Calculated properties

[GLLB-SC] CdMg₃S₃Te (P3m1), +1% biaxial strain in the (0001) plane: calculated minimum direct energy gap = 2.247 eV
[HSE06] orthorhombic SiS2 (Ibam), at 4 GPa: calculated minimum direct energy gap = 3.886 eV
[PBEsol+D3] KLaTe₂ (R-3m), -2% uniaxial strain along [1-100]: calculated minimum direct energy gap = 1.913 eV
[r2SCAN0] ordered Al₀.₅Ga₀.₅As (Pmn2₁): calculated minimum direct energy gap = 2.755 eV